Simulation summary

Crystal; Symmetry; System; Functional; Remark; Result; experimental value
O vacancy in a TiN(001)/amorphous HfO2/TiN(001) stack; -; in a-HfO2, 7.0 Å from the outermost atomic plane of the electrode at interface 1, coordinated by 3 Hf, 8.6×10¹³ cm⁻²; r2SCAN; "one site in one model; includes a wider rearrangement of the stack; not checked against measurements"; "E_form (E_F = electrode Fermi level, μ referenced to molecular O2) 6.79 eV; ΔE_scav for O from this site to an interstitial position in the bulk-like part of the electrode (< 0 favourable) 8.38 eV; ΔE_scav for O from this site into a N vacancy already present in the electrode (< 0 favourable) 2.15 eV; energy to move O from this site to the nearer interface (negative if favorable) 2.61 eV"; -
Hf(OMe)4 adsorbed on dried amorphous SiO2, with strained, exposed Si and 1.4 free OH per nm²; -; coverage 0.69 per nm², reacted: split into HfC3H9O3 (on O and Si) and CH3O (on Si), 1 Hf-O bond opened; rev-vdW-DF2//r2SCAN+rVV10; "the same calculation in r2SCAN+rVV10 missed its lab check; one small patch, and a learned potential made the glass; counts from the monomer, though the vapour can be largely dimers; the surface is metastable, as it has a lower form; other products may be lower"; ΔE_ads, reactive, from the gas phase (exothermic < 0) -4.97 eV; -
the gas-phase dissociative electron attachment e⁻ + LuMe3 → LuMe2 + CH3⁻; -; -; r2SCAN-D4//ωB97X-D3(BJ); not checked against measurements; 0 K thermochemical threshold energy 2.76 eV; -
gas-phase reaction Fe(C2Me2)(CO)4 → Fe(C2Me2)(CO)3 + CO; -; C2Me2: 2-butyne; ωB97M-V//PBE0-D3(BJ); this method missed its lab check; "ΔH_diss(298 K) of the bond 63.8 kJ/mol; reaction free energy at 298 K and 1 bar 15 kJ/mol; reaction free energy at 500 K and 1 bar -18 kJ/mol; reaction free energy at 700 K and 1 bar -49 kJ/mol"; -
monoclinic ZrO2 (P21/c) alloyed with Ce at 9.38% of the metal sites; -; cell and ions relaxed to zero stress, single Zr29Ce3O64 SQS cell; PBEsol; not checked against measurements; mean optical dielectric constant 5.50; -
bare W(110); -; "N atom (in C8H23HfN4; bonded to 2 C and Hf, and to W of the surface; one of 3 alike) of reacted Hf(NMe2)4 (split into C8H23HfN4 (on W) and H (on W)), coverage 0.88 per nm²"; RPBE ΔSCF on r2SCAN+rVV10 geometries; "not checked against measurements; other products may be lower"; N 1s XPS chemical shift vs. N bonded to 2 C and Hf in tetrakis(dimethylamido)hafnium vapor with the work function of the adsorbate-free surface added 0.63 eV; -
a-InGaZnO (In:Ga:Zn = 4:2:3); -; "O atom (bonded to 3 In and 1 Zn; 3.03 Å from the defect) at interstitial H (charge -1; as a hydroxyl; nearest metals In at 2.3 Å, Zn at 2.5 Å, In at 2.6 Å, Zn at 2.8 Å and In at 2.9 Å)"; r2SCAN; "such values missed their lab check; a learned potential made the glass; metals trap two of the electrons, and in HSE06 such forms are almost never as stable as charge +1; includes a lasting rearrangement of the glass"; "¹⁷O quadrupole coupling constant (C_Q) -3.25 MHz; EFG tensor asymmetry 0.80"; -
h-BN; P63/mmc; O on N's site; r2SCAN+rVV10 with HSE06 band edges + a polaron self-interaction correction; "the host's gap may be too narrow; this method missed its lab check"; "trap level E_t − E_v (+/0) 4.24 eV; trap depth E_c − E_t (+/0) 1.27 eV"; BN (hexagonal, P63/mmc): defect level below the conduction band 0.56 eV (for O, donor, O on N site, temperature-dependent resistivity)
amorphous InGaZnO4 (cooled at 3 K/ps); -; O atom (of those within 4 Å) whose 1s level changes most at an O vacancy (charge +2); r2SCAN; "such values missed their lab check; a learned potential made the glass; some sites aren't minima in HSE06; some sites include a lasting rearrangement of the glass"; "mean magnitude of the ¹⁷O quadrupolar coupling constant C_Q over 28 sites 3.89 MHz; min abs(C_Q) of ¹⁷O over 28 sites 1.64 MHz; largest absolute ¹⁷O NQCC (C_Q) of 28 oxygen sites 6.91 MHz; ¹⁷O C_Q magnitude std. dev. (1σ, 28 sites) 1.46 MHz; ¹⁷O C_Q magnitude (mean of the 3 sites with 2 In and 2 Ga neighbors) 2.33 MHz; size of the quadrupole coupling C_Q of ¹⁷O (mean over the 3 sites where it's bonded to 2 In, 1 Ga and 1 Zn) 2.49 MHz"; -
gaseous GaMe2(SiMe3); -; name: dimethyl(trimethylsilyl)gallium; PBE0-D3(BJ)//ωB97X-D3(BJ); not checked against measurements; "VIE 8.07 eV; adiabatic IP 7.25 eV; adiabatic electron affinity (AEA) 0.21 eV; vertical detachment energy (VDE) of the anion 0.88 eV"; -
polar Pca2₁ HfO2 containing Pb on 6.25% of cation sites together with compensating O-site vacancies on 3.12% of O sites; -; 0 GPa, one Hf30Pb2O62 quasirandom supercell, spatially uniform +P to −P switching, cross-plane oxygen motion through Pbcm; r2SCAN+rVV10; "this method missed its lab check; real films switch at far lower fields"; "intrinsic coercive field from max. dE/dP along the path, forward switching 17.0 MV/cm; ideal coercive field from the steepest point of the switching energy profile, backward 17.1 MV/cm"; -
a-InGaZnO (In:Ga:Zn = 1:3:6); -; "O atom (bonded to 1 Ga and 2 Zn; 3.85 Å from the defect) at an O vacancy holding one H (charge -1; as H on metal; the missing O was bonded to 1 Ga and 3 Zn; nearest metals Zn at 1.4 Å, Zn at 1.4 Å, Zn at 1.6 Å, Zn at 3.4 Å and Zn at 3.4 Å)"; HSE06 on r2SCAN geometries; "such values missed their lab check; a learned potential made the glass; metals trap two of the electrons, and in HSE06 such forms are almost never as stable as charge +1"; ¹⁷O quadrupole coupling constant (C_Q) 5.75 MHz; -
gaseous RhC22H38N4 in the saturated vapor over solid Rh2(C11H19N2)4 (C11H19N2 has SMILES CC(C)(C)c1cc(C(C)(C)C)[n-]n1); -; molecular crystal, space group C2/c, 2 formula units per primitive cell; PBE0-D4//rev-vdW-DF2; "the same calculation in rev-vdW-DF2 missed its lab check on differences between like compounds; melting and decomposition are ignored; this method overstates metal-organics' vapor pressures, on average over tenfold"; molar fraction at a saturation vapour pressure of 1 Torr 5.5e-14; -
the reaction CH3* → CH2* + H* on Al-terminated RuAl(100) precovered with 5.6 CH3 per nm²; -; 1.07 nm² cell; harmonic transition-state theory on optB88-vdW//rev-vdW-DF2; "the same calculation in rev-vdW-DF2 missed its lab check on clean surfaces' barriers; the layer rearranges into a higher form than its reference, and a lower one may exist"; "log10 of the forward rate constant in s⁻¹ at 200 °C -4.8; log10 of the forward rate constant in s⁻¹ at 300 °C -1.8; log10 of the forward rate constant in s⁻¹ at 400 °C 0.4"; -
bare (100)-oriented germanium surface with asymmetric dimers in a primitive (2×2) pattern; -; "N atom (in C6H18HfN3; bonded to 2 C and Hf, and to Ge of the surface) of the adsorbed product of the step Hf(NMe2)4 → Hf(NMe2)3* + NMe2*, adsorbate coverage of 0.78 per nm²"; PBEsol ΔSCF on r2SCAN+rVV10 geometries; "its lab check passed, but had no case like this; the product may have lower forms"; BE(N 1s) relative to E_vac of the surface prior to adsorption (single-line experimental calibration) 403.97 eV; -
freestanding ZrO2 thin film with (111) surfaces and 5 cation layers derived from the cubic P-43m structure; -; at -3% biaxial strain, bare, held to its symmetry; r2SCAN+rVV10; "not checked against measurements; keeps its phase only while its symmetry is held"; "mean cation q_Bader (cation layer 1 from the +P face) 2.68 e; mean cation q_Bader (cation layer 2 from the +P face) 2.69 e; mean cation q_Bader (cation layer 3 from the +P face) 2.70 e; mean cation q_Bader (cation layer 4 from the +P face) 2.70 e; mean cation q_Bader (cation layer 5 from the +P face) 2.68 e"; -
helium–arsenic neutral-atom pair in isolation; -; lowest-lying state found, central collision (b = 0), energy in the centre-of-mass frame; scalar-relativistic ωB97M-V; not checked against measurements; "turning-point distance for a collision energy of 1 eV 1.997 Å; turning-point distance for a collision energy of 3 eV 1.436 Å; turning-point distance for a collision energy of 10 eV 1.068 Å; turning-point distance for a collision energy of 30 eV 0.828 Å; turning-point distance for a collision energy of 100 eV 0.590 Å; turning-point distance for a collision energy of 300 eV 0.3883 Å"; -
N2H4(ads) → 2 NH2(ads) on Rh(211); -; -; rev-vdW-DF2; not checked against measurements; reaction energy E_rxn, non-interacting separate adsorbates -2.10 eV; -
Σ43 (335)[1-10] symmetric tilt grain boundary in rock-salt MgO; -; -; HSE06; "from thin grains and few k-points, so it can be tenths of an eV off; the two grains' band edges are offset, which narrows the gap"; "calculated energy gap 5.01 eV; highest occupied level relative to the bulk valence band maximum 0.16 eV; lowest empty level referenced to the bulk CBM -0.99 eV"; -
F on O's site in amorphous Ga-Zn oxide (Ga:Zn = 1:5); -; charge -1, as a fluoride ion, with two electrons trapped near it, with F bonded to Zn at 1.98 Å, Zn at 2.08 Å, Zn at 2.50 Å; r2SCAN; "a learned potential made the glass; the ion has left its site, so it's more like an interstitial near a neutral vacancy"; "highest harmonic vibrational frequency of the defect atoms (host fixed) 362 1/cm; net Bader charge of that fluorine atom -0.80 e"; -
gas-phase dissociation GeH2MeCl⁺ → GeH2Cl⁺ + CH3; -; -; ωB97M-V//ωB97X-D3(BJ); not checked against measurements; ΔE of dissociation at 0 K 1.11 eV; -
wurtzite AlN; P63mc; Al on N's site, charge +1, spin 3/2, about C3v symmetry; r2SCAN on HSE06 geometries; -; "summed spin population Σρ(Al) 2.14 electrons; summed spin population Σρ(N) 0.86 electrons"; -
amorphous In-Ga oxide (In:Ga = 3:1); -; In atom (bonded to 6 O at 2.17 to 2.34 Å), defect-free, quenched sample 2; r2SCAN with semicore states; "such values missed their lab check, which had only other elements; a learned potential made the glass"; quadrupole coupling constant C_Q of ¹¹⁵In -66 MHz; -
SiH3N(CH3)2 on Si-terminated NbSi2(10-12); -; -; rev-vdW-DF2; some starts fell apart, so it may be short-lived; "shortest N–Si bond length between adsorbate and surface 1.98 Å; nearest-neighbor distance from adsorbate Si to surface Si 2.56 Å; shortest Si–Nb bond length between adsorbate and surface 2.64 Å; shortest H–Nb bond length between adsorbate and surface 1.90 Å; adsorbate C–N bond length 1.48 Å; adsorbate N–Si bond length 1.90 Å"; -